DFT results

HSE06 on r²SCAN+rVV10 geometries gives ZrO₂ in the tetragonal P42/nmc phase with 6.25% strontium and 12.5% tantalum substitution on the cation sublattice (zero external stress, random alloy modelled by one Zr₂₆Ta₄Sr₂O₆₄ SQS) (remark: the same calculation in r2SCAN+rVV10 missed its lab check; the tetragonal cell is distorted, and is tetragonal only on average) an E − E_Pca2_1 of 3.3 meV per formula unit. r2SCAN gives a Zn atom (bonded to 5 O; 3.92 Å from the defect) at an O vacancy holding two H (charge 0; as two H on metals; the missing O was bonded to 4 Zn; nearest metals Zn at 1.9 Å, Zn at 1.9 Å, Zn at 2.3 Å, Zn at 2.4 Å and Zn at 3.1 Å) in amorphous indium-zinc oxide (1:5 In:Zn) (remark: not checked against measurements; a learned potential made the glass; with the core hole its sign may differ) an initial-state Zn 1s binding energy relative to the average for zinc in the defect-free film of -0.54 eV and an initial-state zinc 1s core-electron binding energy minus that of the same atom without the defect of 0.04 eV. PBEsol ΔSCF on r²SCAN+rVV10 geometries predicts that an O atom (in C2H4O2; bonded to C, and to Si of the surface) of reacted acetic acid (inserted into a surface Si-Si bond) on bare Si(111), with adatoms and rest atoms (2×2) (coverage 0.65 per nm²) (remark: the real surface's full reconstruction is left out; other products may be lower) has an O 1s core-level binding energy (CLBE, from the surface's pre-adsorption vacuum level, aligned to one measured peak) of 536.27 eV. HSE06 on r²SCAN+rVV10 geometries predicts that γ-InSe (R3m) doped with Cd on 6.25% of the In sites (1.1×10²¹ cm⁻³) (bulk layered, fixed cell of the undoped crystal (r2SCAN+rVV10), periodic neutral dopants, lower-half site (along z) with 3 Se and 1 In nearest neighbors, 3m site, SOC excluded) (remark: not checked against measurements; another form is close in energy, and other methods may prefer it) has a Fermi level penetration into the valence band (rigid bands of the pure host, same hole density) of 0.481 eV and a Fermi-level DOS of the undoped crystal in the rigid-band approximation (RBA) at the same hole density p of 3.9e+21 per eV per cm³. HSE06 on r²SCAN geometries gives a Ga atom (bonded to 4 O; 2.28 Å from the defect) at interstitial H (charge +1; as a hydroxyl; nearest metals Ga at 2.3 Å, Zn at 2.4 Å, Ga at 2.4 Å, Ga at 2.6 Å and Zn at 2.7 Å) in amorphous Ga-Zn oxide (Ga:Zn = 1:2) (remark: such values missed their lab check; a learned potential made the glass) a ⁷¹Ga C_Q of 7.9 MHz. rev-vdW-DF2//r²SCAN+rVV10 gives the reaction Zr* + 4 F* + 2 NMe3(g) → Zr vacancy + ZrF4(NMe3)2(g) at a top Zr atom (originally bonded to 6 F; already out on the surface, 6.4 Å from its lattice site) on fluorinated monoclinic ZrO2(-111), with 18.0 F per nm² (in a rebuilt form of the surface, 1.33 nm² cell) (remark: not checked against measurements; the surface has many rebuilt forms, and lower ones may exist; the surface is metastable, as it has a lower form) an overall reaction energy per atom removed of 0.14 eV. HSE06 gives a calcium-on-gallium substitution paired with an indium-on-gallium substitution in wurtzite GaN (charge 0, spin 1/2, about C1 symmetry, nucleus: Ca with 4 N at 2.20 to 2.26 Å, part of the defect, 2.26 Å from the atom with the most spin) (remark: the isotropic part lacks core polarization) a ⁴³Ca principal hyperfine constant A1 (smallest in magnitude) of -5.00 MHz, a Ca-43 hyperfine principal value with the intermediate modulus of -5.08 MHz and a largest principal ⁴³Ca hyperfine interaction constant by absolute value of -26.2 MHz. DD-r²SCAN gives a strontium-on-hafnium substitution paired with interstitial hydrogen in monoclinic HfO₂ (most favourable atomic arrangement for each defect charge) (remark: not checked against measurements) a lowest principal value of the force dipole tensor at defect charge q = -1, Fermi level at the top of the valence band (positive when it dilates the crystal) of 12.2 eV, an elastic dipole tensor, middle principal component, q = -1, EF at VBM, positive if the defect expands the lattice of 19.2 eV and a P1 in the -1 charge state for EF = Ev (elastic dipole principal values ordered P1 ≥ P2 ≥ P3, positive for dilatation of the crystal) of 27.1 eV.